formula, symmetry, theory, energy of mixing from ScAgSe2 and ScLiSe2 in the P-421m structure [meV/atom]
Sc4Li3AgSe8, "I-4, tetragonal", HSE06, -0.045
Sc2LiAgSe4, "Ima2, orthorhombic", HSE06, 0.004